## HgPt3 (Pm-3m), +1.6% (111) biaxial strain
SCAN results
DOS near EF (about ±0.2 eV): 0.921 states/eV per atom
mean Fermi speed: 4.152 10⁵ m/s
energy relative to the unstrained structure: 2.536 meV per atom
half-trace of the in-plane stress tensor (compression negative): 1.971 GPa